Formula  System  Theory  Remark  Energy measured from that of the AbC AcB stacking sequence [meV per unit cell]  d_int (distance between the layers' facing atomic planes) [angstrom]
ZrSSe(S-Zr-Se)/SnSe₂, halfway between AbC AcB and AbC BaC, ZrSSe on top and its atoms listed from the bottom  sites lettered from the bottom, anions in capitals, strained to a common lattice  rev-vdW-DF2  not checked against measurements; sensitive to the choice of valence shells  6.51  3.112